We ran r2SCAN meta-GGA on strontium substituting for silicon (SrSi) in hafnon (HfSiO₄) (remark: this charge state isn't settled) and found that its shortest Sr–O separation, defect charge -2 is 2.17 Å and its displacement of Sr from the lattice site in charge state -2 is 0.75 Å.

We ran r2SCAN meta-GGA on strontium substituting for lithium (SrLi) in rhombohedral LiNbO₃ (R3c) and found that its shortest Sr–O separation, defect charge +1 is 2.28 Å and its displacement of Sr from the lattice site in charge state +1 is 0.50 Å.